Computed values

formula	space group	case	experiment	theory	calculated Eg [eV]
O2Ti	Fm-3m	constrained to the HfO2 lattice	unstrained O2Ti (anatase, I41/amd): band gap 3.2 eV (bulk)	HSE06	2.3